Computed values

the reactant complex of the gas-phase protolysis MoCl4 + CH3SH → Mo(CH3S)Cl3 + HCl (triplet) was studied in PBE0-D3(BJ)//ωB97X-D3(BJ) (remark: not checked against measurements), where its enthalpy minus the summed enthalpies of the isolated reactants, all at 298 K equals -76.2 kJ/mol.
the reaction Cu(hfac)(cod)(g) + 3/2 [AlCl3]2(g) + 7/2 H2(g) → CuAl2(s) + Al(hfac)Cl2(g) + cod(g) + 7 HCl(g) (cod: 1,5-cyclooctadiene, hfac: hexafluoroacetylacetonate) was studied in ωB97M-V with measured sublimation enthalpies and rev-vdW-DF2's formation energy of the solid (remark: this method missed its lab check), where its heat of reaction at 298 K (ΔH) equals 6.79 eV.